Simulation summary

Crystal	Symmetry	Theory	Remark	Enthalpy of mixing ΔH_mix from the Pm-3m end members Rb3TeF and K3TeF [meV per atom]
orthorhombic Rb3K3Te2F2	Fmmm, #69	hybrid DFT (HSE06)	doubtful: it includes the strain energy of another functional's geometry	7.901
tetragonal K5RbTe2F2	I4/mmm, #139	AM05	doubtful: it includes the strain energy of another functional's geometry	3.943